{"formula": "Ti2GaN", "sg": "R-3m", "xc": "r2SCAN+D3(BJ)-ATM", "formation energy [eV per atom]": -1.31}
{"formula": "BaAcGaO4", "sg": "I4mm", "xc": "MACE-MPA-0 (machine-learned potential)", "formation energy [eV per atom]": -2.77}
{"formula": "barium diazide (BaN6)", "sg": "Fddd", "xc": "optB88-vdW", "remark": "doubtful: it includes the strain energy of another functional's geometry", "formation energy [eV per atom]": -0.30, "observed": "BaN6 (P21/m): formation enthalpy = -5.3 kcal/mol"}
{"formula": "GeSb3", "sg": "R-3m", "xc": "SevenNet-l3i5 (machine-learned potential)", "formation energy [eV per atom]": 0.07}
{"formula": "Sn3Ge2Si", "sg": "I-4m2", "xc": "LDA", "remark": "doubtful: it includes the strain energy of another functional's geometry", "formation energy [eV per atom]": 0.07}
{"formula": "Sr5Te2S2Se", "sg": "C2/m", "xc": "SevenNet-0 (machine-learned potential)", "formation energy [eV per atom]": -1.94}
{"formula": "BeZnB", "sg": "F-43m", "xc": "vdW-DF2", "formation energy [eV per atom]": 0.37}
{"formula": "Tl2SnPbS3", "sg": "Cm", "xc": "r²SCAN", "formation energy [eV per atom]": -0.52}
{"formula": "RbCdSbBr5Cl", "sg": "P1", "xc": "GGA-PBEsol", "formation energy [eV per atom]": -1.13}
{"formula": "BaCdAgGe2", "sg": "I-4m2", "xc": "LDA", "remark": "doubtful: it includes the strain energy of another functional's geometry", "formation energy [eV per atom]": -0.39}
{"formula": "ScPt2Sn", "sg": "I4/mmm", "xc": "AM05", "formation energy [eV per atom]": -0.90}
{"formula": "CaGaPO", "sg": "P3m1", "xc": "MACE-MPA-0 (machine-learned potential)", "formation energy [eV per atom]": -1.67}
{"formula": "Ga2Al3BN2As4", "sg": "Cm", "xc": "r²SCAN", "formation energy [eV per atom]": -0.28}
{"formula": "FrTl2NbS4", "sg": "I-42m", "xc": "PET-MAD-S 1.6+D3(BJ) (machine-learned potential)", "formation energy [eV per atom]": -1.05}
{"formula": "Na2Cd2F4BrCl", "sg": "I4mm", "xc": "vdW-DF3-opt2", "formation energy [eV per atom]": -2.11}
{"formula": "In3Ga2Al2P7", "sg": "I-4m2", "xc": "r²SCAN", "formation energy [eV per atom]": -0.50}
{"formula": "Pt3IrSi2", "sg": "P-4m2", "xc": "OFR2", "formation energy [eV per atom]": -0.73}
{"formula": "HfZrN", "sg": "Cmmm", "xc": "r²SCAN", "formation energy [eV per atom]": -1.37}
{"formula": "Zr2S3Te", "sg": "Pmn21", "xc": "rVV10", "formation energy [eV per atom]": -1.47}
{"formula": "Cd2Zn2SSe3", "sg": "R3m", "xc": "r²SCAN", "formation energy [eV per atom]": -0.78}
{"formula": "VMn2", "sg": "I4/mmm", "xc": "RPA@r2SCAN", "formation energy [eV per atom]": -0.11}
{"formula": "BaSrInGaAl2", "sg": "Imm2", "xc": "rMS-RPBEl", "remark": "doubtful: it includes the strain energy of another functional's geometry", "formation energy [eV per atom]": -0.35}
{"formula": "HfTi3Zn2", "sg": "P-3m1", "xc": "GGA-PBEsol", "formation energy [eV per atom]": -0.10}
{"formula": "YScIn6", "sg": "P4/mmm", "xc": "revTPSS", "formation energy [eV per atom]": -0.39}
{"formula": "V8SiGe3", "sg": "P422", "xc": "GGA-PBEsol", "formation energy [eV per atom]": -0.29}
{"formula": "Y3NO3", "sg": "R-3m", "xc": "LDA", "remark": "doubtful: it includes the strain energy of another functional's geometry", "formation energy [eV per atom]": -3.40}
{"formula": "Mg3AlGaS6", "sg": "R3m", "xc": "OFR2", "formation energy [eV per atom]": -1.15}
{"formula": "ZrIr2In", "sg": "P4/mmm", "xc": "vdW-DF3-opt1", "formation energy [eV per atom]": -0.58}
{"formula": "In2Ga3N5", "sg": "I-4m2", "xc": "r2SCAN+D4", "formation energy [eV per atom]": -0.43}
{"formula": "CuMn2As2O8", "sg": "P-1", "xc": "GGA-PBEsol", "formation energy [eV per atom]": -1.24}
{"formula": "Sr4As", "sg": "Pm-3m", "xc": "r²SCAN", "formation energy [eV per atom]": -0.58}
{"formula": "Sc2ZnAl", "sg": "Pmma", "xc": "SevenNet-0 (machine-learned potential)", "formation energy [eV per atom]": -0.45}